CdMn₂Te₃ (cadmium manganese telluride) (P3m1), -1% uniaxial strain along [0001]
functional: GGA-PBE
unit-cell parameter a: 4.203 Å
unit cell dimension c: 19.95 Å
ρ: 6.583 g/cc
mean nearest-neighbour (NN) spacing: 2.923 Å
distance from cadmium to the closest atom in its first coordination shell: 3.027 Å
longest Cd–X distance (X = first-shell neighbor): 3.076 Å

WSe₃ (tungsten triselenide) (P4/ncc), -1% biaxial strain in the (001) plane
functional: optB88-vdW
average electron effective mass: 0.36 mₑ